First-principles data

r2SCAN meta-GGA run on InCuSeS (#9) finished: magnetization M = 0.00 μ_B/atom
r2SCANh run on MgHgGe2P4 (I-4) finished: total (electronic + ionic) dielectric constant = 12.6